## MgSnSeO<sub>6</sub> (space group P312, no. 149)
DFT (LDA) results
formation energy: -1.68 eV atom⁻¹

## TiTaRu<sub>2</sub> intermetallic (space group Cmcm, no. 63)
r²SCAN+SOC results
remark: doubtful: it includes the strain energy of another functional's geometry
formation energy: -0.61 eV atom⁻¹